DFT results

When LaPtSi2 (Cmcm) is calculated with r2SCAN, the volume is 19.7 Å³ per atom.
When GaAs: GaAs with 1 As, 1 Zn and 1 H added, and 2 Ga removed, in charge state −2, structure 88d531 is calculated with PBEsol, the energy relative to the starting structure is -0.51 eV.